{"formula": "ordered ReSTe0.5Se0.5", "sg": "Imm2", "xc": "DFT (r2SCAN)", "V/N [Å3/atom]": 20.3}
{"formula": "ordered Ga0.5Al0.5BSb2", "sg": "Cm", "xc": "DFT (r2SCAN)", "V/N [Å3/atom]": 23.2}